First-principles data

compound	symmetry	system	method	near-Fermi-level density of states (DOS, window half-width ≈ 0.2 eV) [states/eV per atom]
Li₂CdSb	-	(110)-oriented film, about 7 Å thick	r2SCAN	0.294
Ni₃Sb	I4/mmm, No. 139	-	r2SCAN	0.517